| formula | symmetry | case | functional | remark | result | expt. |
|---|---|---|---|---|---|---|
| ScHg₂RbTe₄ | I222, orthorhombic | +1.5% shear strain between [010] and [100] | GLLB-SC | - | hole effective mass (harmonic mean over directions) 1.329 m_0 | - |
| CoTeCl | C2/m, monoclinic | - | rev-vdW-DF2 | doubtful | hole effective mass (harmonic mean over directions) 1.675 m_0 | - |
| FeLaSi | P4/nmm, tetragonal | - | MACE-MPA-0 (machine-learned potential) | - | volume per atom 20 Å^3/atom | - |
| Hg₅BeS₄Te₂ | P3m1, trigonal | - | LDA | - | calculated Eg 0.0 eV | - |
| In₃Sc₄Ge | Pmm2, orthorhombic | - | PBEsol | - | volume per atom 22 Å^3/atom | - |
| CoY | Cmcm, orthorhombic | - | HSEsol | - | near-Fermi-level density of states (DOS, window half-width ≈ 0.2 eV) 0.485 states/eV per atom; average band velocity magnitude at EF 4.075 10⁵ m/s | - |
| platinum ditelluride | P6₃/mmc, hexagonal | - | r2SCAN+D3(BJ) | - | ρ_calc 9.713 g/cm^3; nearest-neighbor distance averaged over all atoms 2.716 Å; unit cell dimension a 3.861 Å; cell length c 11.93 Å; d_min(Pt–any atom) 2.716 Å | PtTe2 (moncheite, P-3m1): density = 10.16 g/cm³ |
| MgCuP | P4/nmm | - | HSE12 | without LO-TO splitting | top zone-centre optical mode 345 cm-1 | - |
| Hf₃VSc₃N₈ | R-3m, rhombohedral | - | MVS | - | near-Fermi-level density of states (DOS, window half-width ≈ 0.4 eV) 0.343 states/eV per atom | - |
| Al₆Si₅ | R-3c, rhombohedral | +2% uniaxial strain along [0001], other dimensions held | HSE06 | - | calculated Eg 0.9 eV | - |
| SrHOBr | P63mc | - | optB88-vdW | - | elastic stiffness c33 67.17 GPa; elastic stiffness c44 9.84 GPa; isotropic Poisson ratio (VRH) 0.332; polycrystalline longitudinal sound velocity 3.884 km/s; polycrystalline transverse sound velocity 1.946 km/s; θD from the mean sound velocity 238.8 K | - |
| Ga₁₂Zr | Fm-3m, cubic | - | r2SCAN+rVV10+SOC | - | near-Fermi-level density of states (DOS, window half-width ≈ 0.4 eV) 0.390 states/eV per atom | - |
| ScSb2 | P4/nmm | - | HSEsol | - | near-Fermi-level density of states (DOS, window half-width ≈ 0.4 eV) 0.447 states/eV per atom | - |
| Zn₂SrO₃ | Immm, orthorhombic | - | HSEsol | - | volume per atom 12 Å^3/atom | - |
| AuAlSe2 | I-42d | - | r²SCAN | - | minimum optical phonon frequency ω_min at the Γ point (imaginary modes negative) -29.22 cm-1 | - |
| C10Br8 | P21/c | - | SevenNet-0+D3(BJ) (machine-learned potential) | - | minimum optical phonon frequency ω_min at the Γ point (imaginary modes negative) 19.42 cm-1 | - |
| ordered Mg₁.₅Zn₀.₂₅Cd₀.₂₅PdSi | Cm, monoclinic | - | SevenNet-l3i5 (machine-learned potential) | - | minimum optical phonon frequency ω_min at the Γ point (imaginary modes negative) 52.81 cm-1 | - |
| AlYAu2 | Fm-3m | - | HSE06 | - | near-Fermi-level density of states (DOS, window half-width ≈ 0.2 eV) 0.339 states/eV per atom; average band velocity magnitude at EF 9.719 10⁵ m/s | - |
| ordered Ga₀.₂₅Al₀.₇₅Sb₀.₂₅P₀.₂₅As₀.₅ | Imm2, orthorhombic | Imm2 order with 100% unlike pairs | PET-MAD-S 1.6+D3(BJ) (machine-learned potential) | - | bulk modulus B0 66 GPa | - |
| SnGa₂Te | I-42d, tetragonal | +3% uniaxial strain along [100], other dimensions held | r²SCAN | doubtful: the gap is so narrow that the bands may be crossed or inverted | calculated direct band gap 0.033 eV | - |
| AgScCa₂S₄ | P2/m, monoclinic | - | HSE06 | - | minimum distance from Ca to its nearest neighbors 2.740 Å; first-shell Ca bond distance (max.) 2.917 Å | - |
| TiLa₃Sb₅ | P6₃/mcm, hexagonal | - | HSE06 | doubtful | near-Fermi-level density of states (DOS, window half-width ≈ 0.4 eV) 0.247 states/eV per atom | - |
| C3Se8 | P-1 | - | r2SCAN+D3(BJ) | - | first-shell C bond distance (max.) 1.866 Å | - |
| GaIn₄B₂P₇ | Imm2, orthorhombic | +3% biaxial strain in the (010) plane | HSE06 | - | calculated direct band gap 1.110 eV; median photon energy of the optical transitions 4.836 eV | - |